* AsSb3Te6 (P21/m), p-type transport: r2SCAN + SOC (remark: The undoped crystal's own electrons and holes change the coefficient by 10 μV/K or more up to 10¹⁹ per cm³ at 300 K, up to 10²⁰ at 600 K and up to 10²⁰ at 900 K, and the second set's often at heavier doping and lower temperature too. Those values, of which some even have their sign reversed, hang on the gap, and on giving electrons and holes the same relaxation time. r2SCAN usually makes a gap too narrow. HSE06 gives these bands a gap of 0.28 eV) maximum S²σ/τ at 300 K 8.7 ×10¹⁰ W/(m K² s), maximum S²σ/τ at 600 K 12 ×10¹⁰ W/(m K² s), maximum S²σ/τ at 900 K 13 ×10¹⁰ W/(m K² s)
* MgSnAsP (I212121): r2SCAN + SOC intrinsic σ/τ along the a axis at 900 K 0.00098 ×10¹⁸ per Ω m s, undoped conductivity σ along lattice vector b divided by scattering time τ at 900 K 0.00098 ×10¹⁸ per Ω m s, intrinsic σ/τ along c at 900 K 0.00096 ×10¹⁸ per Ω m s
* L12 Rh3Sc: r2SCAN superconducting gap Δ 0.098 meV, London penetration depth λL 40 nm, coherence length 690 nm, renormalized Sommerfeld coefficient γ0(1 + λep) 13 mJ/(K² mol of formula units), electronic density of states N(EF) for both spin directions 0.94 per eV per atom, plasma frequency 6.0 eV
* CaHf2O6Sr (Imm2): r2SCAN wavenumber of the most intense Raman band 105 cm-1, strongest Raman peak area as % of total spectral area 20, Raman efficiency of the strongest peak 37 ×10⁻⁹ per cm per sr, Raman efficiency summed over all modes 190 ×10⁻⁹ per cm per sr, orientationally averaged clamped-ion permittivity 4.08
* La2MoO6 (C2/c): r2SCAN highest LO frequency of the IR-active modes 869 cm-1
* Au2BrI3Rb6 (C2/m): r2SCAN orientationally averaged clamped-ion permittivity 3.00, average static dielectric constant 4.9, average polar phonon energy 13 meV, mean energy of the phonon modes ⟨Eph⟩ 8 meV
* Ta2S (Pbcm), at 600 K: r2SCAN wavenumber below which vibrational modes carry 50% of the heat current 56 cm-1, wavenumber below which vibrational modes carry 90% of the heat current 161 cm-1
* yttrium indium oxide (R-3c), CB electrons: r2SCAN + SOC S (600 K, doping 1e+18 cm⁻³) -479 uV/K, S (600 K, doping 1e+19 cm⁻³) -284 uV/K, S (600 K, doping 1e+20 cm⁻³) -114 uV/K